Computed values

According to DFT (r2SCAN), PbSb2O6-type SrSb2O6 [P-31m] has an E_form of -2.08 eV per atom.
At the r²SCAN+rVV10, for the best-conducting or the mean polarisation level, CsScBr3 [P63/mmc, hexagonal] shows a photon energy at which the interband ε2 reaches 1 for the best-conducting or the mean polarization of 0.33 eV and an Epl of the lowest plasmon mode (best-conducting or average polarization) of 1.71 eV.
At the DFT (r2SCAN) level, TaReO6 [P4] shows a calculated density of 6.98 g/cm3 and an energy of cohesion of 6.33 eV per atom.
According to DD-r²SCANH with spin-orbit coupling, CsF3 [R-3m] has a computed bandgap of 6.00 eV.
At the DFT (r2SCAN) level, NaMgSeCl [Pmc21, orthorhombic] shows a hydrostatic piezoelectric strain constant of 1.5 pC/N, a lowest eigenvalue of the piezoelectric strain tensor d_3jk (field along polar axis 3) of -15.0 pC/N, a maximum shear piezoelectric coefficient of 35.3 pC/N and a maximum thickness-shear mode (TSM) coupling k² of 19.2 %.
According to DFT (r2SCAN), MgPt7 [Fm-3m, cubic] has a computed bandgap of 0.00 eV.
According to r²SCAN+rVV10, LiGaS2 [I-42d, tetragonal] has a net spin moment of 0.00 μB per atom.
According to DFT (r2SCAN), Dy2Sc2S5 [C2/m] has an energy width ΔE of the transparent range above the lowest plasmon resonance of 0.06 eV, a hyperbolic bandwidth of 0.00 eV, a chroma in the L*a*b* color space of 20, a CIELAB lightness of 35, an a* of 6 and a b* component in CIE L*a*b* color space of -19.
At the r²SCAN+rVV10 level, K3SbS4 [I-43m, cubic] shows a net spin moment of 0.00 μB per atom.
At the hybrid DFT (HSE06) level, Cs2CF6 [Fm-3m, cubic] shows an E_form of -1.89 eV per atom.
At the r²SCAN+rVV10 with independent particles and HSE06's gap, at long wavelengths level, Ba3HfS5 [I4/mcm] shows a zero-frequency birefringence at the independent-particle level of 0.046 and a static refractive index in the independent-particle approximation of 2.37.
According to r²SCAN+rVV10, KIrS2 [R-3m, rhombohedral] has a calculated density of 6.24 g/cm3 and an energy of cohesion of 4.55 eV per atom.